First-principles data

Task: estimate the r²SCAN+rVV10 result for Ge_i^{0} in tetragonal Ge2C (No. 141) (supercell of 30 atoms, under carbon-rich conditions) (remark: doubtful: it includes the strain energy of another functional's geometry).
Answer: formation energy E_f 1.87 eV

Task: estimate the HSE result for a neutral Rh-on-Pt antisite in RhPt (P4/nmm) (32-atom cell, Rh-rich) (remark: doubtful: it includes the strain energy of another functional's geometry).
Answer: formation energy E_f 0.05 eV

Task: estimate the r²SCAN+rVV10 result for a neutral La vacancy in Ca2La3Sn3 (P63/mcm) (32-atom cell, from the pure elements) (remark: doubtful: it includes the strain energy of another functional's geometry).
Answer: formation energy E_f 2.68 eV

Q: What does r²SCAN give for Ta_Co^{0} (next to 8 Co, 2 Nb, 1 Ta and 1 W) in orthorhombic TaNbWCo9 (No. 38) (24-atom simulation cell, with respect to the elemental phases)?
A: The formation energy E_f is 1.33 eV.

Q: What does r²SCAN give for V_Al^{0} (site 3 of 9) in triclinic ordered In0.1Al0.9Sb (No. 1) (40-atom simulation cell, with respect to the elemental phases) (remark: doubtful)?
A: The formation energy E_f is 2.91 eV.

Q: What does MACE-MPA-0 (machine-learned potential) give for B_i^{0} in monoclinic CaFe4Al8 (No. 12) (26-atom simulation cell, with respect to the elemental phases)?
A: The formation energy E_f is 1.60 eV.

Task: estimate the LDA result for V_In^{0} in triclinic InGaTe3 (No. 1) (30-atom simulation cell, with respect to the elemental phases) (remark: doubtful: it includes the strain energy of another functional's geometry).
Answer: formation energy E_f 1.80 eV

Q: What does LDA give for Cu_i^{0} in rhombohedral MgCdZn5O7 (No. 160) (42-atom simulation cell, with respect to the elemental phases) (remark: doubtful: it includes the strain energy of another functional's geometry)?
A: The formation energy E_f is 1.92 eV.

Task: estimate the GGA-PBEsol result for V_N^{0} (next to 4 Al) in trigonal GaAl2N3 (No. 157) (36-atom simulation cell, with respect to the elemental phases).
Answer: formation energy E_f 6.15 eV

Task: estimate the OFR2 result for V_Sn^{0} in orthorhombic Ti3SnC (No. 63) (30-atom simulation cell, with respect to the elemental phases) (remark: doubtful: it includes the strain energy of another functional's geometry).
Answer: formation energy E_f 3.18 eV

Q: What does r²SCAN+SOC give for Ge_In^{0} in monoclinic ZnIn2GeO6 (No. 12) (40-atom simulation cell, with respect to the elemental phases)?
A: The formation energy E_f is 1.93 eV.

Task: estimate the HSE result for Ar_i^{0} in trigonal RbNaPtF6 (No. 149) (27-atom simulation cell, with respect to the elemental phases) (remark: doubtful: it includes the strain energy of another functional's geometry).
Answer: formation energy E_f 0.68 eV

Q: What does PET-MAD-S 1.6 (machine-learned potential) give for V_S^{0} (site 3 of 5) in monoclinic ordered Cd0.2Hg0.6Zn0.2S (No. 8) (30-atom simulation cell, with respect to the elemental phases)?
A: The formation energy E_f is 1.28 eV.

Q: What does LDA give for In_P^{0} (next to 3 Al and 1 In) in trigonal ordered In0.25Al0.75P0.5Sb0.5 (No. 156) (32-atom simulation cell, with respect to the elemental phases) (remark: doubtful: it includes the strain energy of another functional's geometry)?
A: The formation energy E_f is 2.29 eV.

Task: estimate the mBEEF result for V_O^{0} (site 2 of 4) in orthorhombic CaPbSn2O6 (No. 38) (30-atom simulation cell, with respect to the elemental phases) (remark: doubtful: it includes the strain energy of another functional's geometry).
Answer: formation energy E_f 3.44 eV

Q: What does HSE give for a neutral N interstitial in BaCo2Ga9 (P6/mmm) (24-atom cell, from the pure elements) (remark: doubtful: it includes the strain energy of another functional's geometry)?
A: The formation energy E_f is 1.05 eV.

Q: What does GGA-PBEsol give for V_N^{0} (next to 1 Ga and 3 In) in trigonal In4GaAlN6 (No. 143) (36-atom simulation cell, with respect to the elemental phases)?
A: The formation energy E_f is 1.57 eV.

Task: estimate the HSE result for Ga_In^{0} (site 4 of 7) in monoclinic ordered In0.875Ga0.125P0.875Sb0.125 (No. 8) (32-atom simulation cell, with respect to the elemental phases) (remark: doubtful: it includes the strain energy of another functional's geometry).
Answer: formation energy E_f -0.41 eV

Task: estimate the r²SCAN result for V_Cd^{0} (next to 1 Se and 3 Te) in monoclinic ordered Cd0.75Zn0.25Se0.25Te0.75 (No. 6) (32-atom simulation cell, with respect to the elemental phases) (remark: doubtful: it includes the strain energy of another functional's geometry).
Answer: formation energy E_f 2.76 eV

Q: What does HSE give for V_Ta^{0} in trigonal Ti5TaAl2C4 (No. 164) (48-atom simulation cell, with respect to the elemental phases) (remark: doubtful: it includes the strain energy of another functional's geometry)?
A: The formation energy E_f is 6.03 eV.

Task: estimate the r²SCAN result for Se_Pd^{0} (next to 6 Se) in rhombohedral Pd3Se4 (No. 166) (supercell of 28 atoms, under palladium-rich conditions) (remark: doubtful: it includes the strain energy of another functional's geometry).
Answer: formation energy E_f 2.40 eV

Task: estimate the HSE result for V_Si^{0} in cubic K2SiH6 (No. 225) (36-atom simulation cell, with respect to the elemental phases).
Answer: formation energy E_f 1.83 eV

Q: What does PET-OMat-S (machine-learned potential) give for Te_Co^{0} in orthorhombic Sc5Co2Te (No. 69) (32-atom simulation cell, with respect to the elemental phases)?
A: The formation energy E_f is -0.89 eV.

Task: estimate the rVV10 result for V_Sc^{0} (site 3 of 3) in monoclinic Sc5ZrSb6 (No. 12) (48-atom simulation cell, with respect to the elemental phases) (remark: doubtful: it includes the strain energy of another functional's geometry).
Answer: formation energy E_f 2.45 eV